{"compound": "Na2InNbO4 (sodium indium niobium oxide)", "space_group": "I-42m, tetragonal", "method": "GGA-PBEsol", "lowest q = 0 optical phonon frequency ν_opt (minus sign if imaginary) [cm^-1]": -111.2, "mean high-frequency relative permittivity": 4.337, "directionally averaged long-wavelength refractive index": 2.082, "optical birefringence (extraordinary minus ordinary)": -0.042}
{"compound": "CuAl2Se3I", "space_group": "Cm", "method": "HSE12s+SOC", "calculated smallest direct gap [eV]": 2.564}
{"compound": "Ni4InGe3 (nickel indium germanide)", "space_group": "Im-3m, cubic", "system": "lattice parameters set to Ni4AlGe3 values", "method": "LDA", "DOS within ~0.2 eV of EF [states/eV per atom]": 0.426, "maximum local spin moment [μ_B]": 0.000}
{"compound": "InAl2N3 (indium aluminum nitride)", "space_group": "P-3m1, trigonal", "method": "r²SCAN", "volume [Å3/atom]": 9.7}
{"compound": "Co2InGe2", "space_group": "P-3m1", "method": "BLYP", "DOS within ~0.2 eV of EF [states/eV per atom]": 0.432}
{"compound": "Cu-Pt compound Cu2Pt3", "space_group": "P-3m1, trigonal", "method": "AM05", "DOS within ~0.2 eV of EF [states/eV per atom]": 1.421}
{"compound": "Ir6Pb5Ge (iridium lead germanide)", "space_group": "R32, rhombohedral", "method": "GGA-PBEsol", "volume [Å3/atom]": 19.9}
{"compound": "LaTeBr", "space_group": "P4/nmm", "method": "GGA-PBEsol", "volume [Å3/atom]": 29.5}
{"compound": "CuSc3As2Te2", "space_group": "P-4m2, tetragonal", "method": "HSE", "calculated energy band gap [eV]": 1.18}
{"compound": "Sr6ZrO8 (strontium zirconium oxide)", "space_group": "Fm-3m, cubic", "system": "8 GPa", "method": "r²SCAN", "lowest q = 0 optical phonon frequency ν_opt (minus sign if imaginary) [cm^-1]": 74.80, "average lattice thermal conductivity at 300 K [W m⁻¹ K⁻¹]": 8.651, "average κL at 300 K (isotopically pure) [W m⁻¹ K⁻¹]": 8.691}
{"compound": "Ba2LaSbO6", "space_group": "Fm-3m", "system": "on the lattice of Ba2HoSbO6", "method": "r²SCAN", "remark": "without LO-TO splitting", "highest optical phonon frequency at Γ [cm^-1]": 851}
{"compound": "Mg2Zn2OTe3", "space_group": "Cm, monoclinic", "method": "MACE-MPA-0 (machine-learned potential)", "remark": "without LO-TO splitting", "highest optical phonon frequency at Γ [cm^-1]": 547}